At the r2SCAN meta-GGA level, Y2CBi (space group R-3m) shows a (ρλ)_max (worst transport axis) of 134 ×10⁻¹⁶ Ω m². At the r2SCAN meta-GGA level, Y₂Pd₄In₃ (space group #64) shows a (ρλ)_max (worst transport axis) of 18.1 ×10⁻¹⁶ Ω m². At the r2SCAN meta-GGA level, La₃Pt₄Ge₆ (space group #11) shows a (ρλ)_max (worst transport axis) of 48.8 ×10⁻¹⁶ Ω m². According to r2SCAN meta-GGA, NbMo (space group #74) has a (ρλ)_max (worst transport axis) of 8.35 ×10⁻¹⁶ Ω m². At the r2SCAN meta-GGA level, La₂Al₂Sn (space group #63) shows a (ρλ)_max (worst transport axis) of 279 ×10⁻¹⁶ Ω m². At the r2SCAN meta-GGA level, Sr2Au3In2 (space group Cmcm) shows a (ρλ)_max (worst transport axis) of 31.5 ×10⁻¹⁶ Ω m². According to r2SCAN meta-GGA, Ca₂Ag₂Zn₁₅ (space group #166) has a (ρλ)_max (worst transport axis) of 17.8 ×10⁻¹⁶ Ω m². At the r2SCAN meta-GGA level, ZnPtRh₂O₆ (space group #65) shows a (ρλ)_max (worst transport axis) of 47.9 ×10⁻¹⁶ Ω m² and a current spin polarisation P of -9 %. At the r2SCAN meta-GGA level, Co₃Ir (space group #44) shows a (ρλ)_max (worst transport axis) of 9.20 ×10⁻¹⁶ Ω m² and a current spin polarisation P of 14 %. At the r2SCAN+rVV10 level, Cs3AgPb2Br9 (space group P-3m1) shows a (ρλ)_max (worst transport axis) of 61.3 ×10⁻¹⁶ Ω m². At the r2SCAN meta-GGA level, ZrCrAs (space group #189) shows a (ρλ)_max (worst transport axis) of 50.7 ×10⁻¹⁶ Ω m² and a current spin polarisation P of -20 %. At the r2SCAN meta-GGA level, Ni2Cu3Al3 (space group P-1) shows a (ρλ)_max (worst transport axis) of 13.1 ×10⁻¹⁶ Ω m².